Calculated properties

According to PET-OMat-S (machine-learned potential), Al3PdSr (I4mm) (remark: without LO-TO splitting) has a top optical phonon of 288 cm⁻¹.
According to HSEsol, CoMn (Pmma) (ε_biax = +1% in the (001) plane, all other strains zero) has a theoretical band gap of 0.00 eV.